DFT results

According to sX-LDA, the (10-10) surface of Mg2SeTe [R-3m] (t_film = 10.4 Å) has a valence band maximum below the vacuum level of 4.76 eV.
At the GAM level, the (100) surface of GaAl4P2As3 [I-4m2] (5.9 Å film) shows a valence band maximum below the vacuum level of 5.32 eV.